First-principles data

Task: estimate the r²SCAN+rVV10 result for the band of the rock of CH3 bonded to Si (mixed with the wag of SiH2 bonded to C and Ge; 2 modes per cell) at the reacting site after the step SiH3CH3(g) → SiH2CH3* + H* (at the two atoms of one dimer (bare Si and bare Ge)) on clean (2 × 1) Si(001) surface (A_cell = 2.4 nm²) (remark: the product may have lower forms).
Answer: harmonic vibrational frequency of the band's lowest mode 855 1/cm, harmonic vibrational frequency of the band's highest mode 883 1/cm, harmonic vibrational frequency for an electric field normal to the surface 855 1/cm and IR frequency in the harmonic approximation, with the E-field along the surface 860 1/cm

Task: estimate the r²SCAN+rVV10 result for the band of the antisymmetric deformation of CH3 bonded to Si (16 modes per cell) on α-cristobalite SiO2(101) with 4.9 Si-CH3 per nm² (1.6 nm² cell) (remark: such values missed their lab check in r2SCAN+rVV10).
Answer: harmonic vibrational frequency of the band's lowest mode 1421 1/cm and harmonic vibrational frequency of the band's highest mode 1463 1/cm